Computed values

Crystal  Symmetry  Method  Result
Hf2RuB2  P4/mbm  r2SCAN meta-GGA  maximum ρλ over the transport axes 37.6 ×10⁻¹⁶ Ω m²; transport spin polarisation 41 %
La6Sn2BiSe3  C2/m  r2SCAN+rVV10  maximum ρλ over the transport axes 54.9 ×10⁻¹⁶ Ω m²
La2YRh9  R-3m  r2SCAN meta-GGA  maximum ρλ over the transport axes 14.3 ×10⁻¹⁶ Ω m²
La4CoPt  C2/c  r2SCAN meta-GGA  maximum ρλ over the transport axes 35.7 ×10⁻¹⁶ Ω m²
Mg2ZrPt3  P-3m1  r2SCAN meta-GGA  maximum ρλ over the transport axes 11.5 ×10⁻¹⁶ Ω m²
Ca3YAl8  P3m1  r2SCAN meta-GGA  maximum ρλ over the transport axes 17.3 ×10⁻¹⁶ Ω m²
Sc3CoIr2Sn3  P-62m  r2SCAN meta-GGA  maximum ρλ over the transport axes 38.0 ×10⁻¹⁶ Ω m²
Na4CuPu3S8  R-3m  r2SCAN meta-GGA  maximum ρλ over the transport axes 197 ×10⁻¹⁶ Ω m²; transport spin polarisation 100 %
V3Ni2Pd2As4  Pm  r2SCAN meta-GGA  maximum ρλ over the transport axes 59.6 ×10⁻¹⁶ Ω m²; transport spin polarisation -13 %
Ni5Ga  Cmmm  r2SCAN meta-GGA  maximum ρλ over the transport axes 12.3 ×10⁻¹⁶ Ω m²; transport spin polarisation 59 %
La2YRh4Ge3  P-4m2  r2SCAN meta-GGA  maximum ρλ over the transport axes 25.5 ×10⁻¹⁶ Ω m²
CeSbTe  P4/nmm  r2SCAN+rVV10  maximum ρλ over the transport axes 250 ×10⁻¹⁶ Ω m²